Computed values

We ran rev-vdW-DF2 on an ordered monolayer of the thiol C4H10S (R-SH → RS* + H*, R = butyl, H* on a surface anion) on pristine (010) surface of β-Ga2O3 (packing density 4.37 molecules/nm², 3 per supercell) (remark: this kind of calculation missed its lab check) and found that its height of the monolayer's topmost atom above that of the uncoated surface, excluding hydrogen atoms is 5.9 angstrom.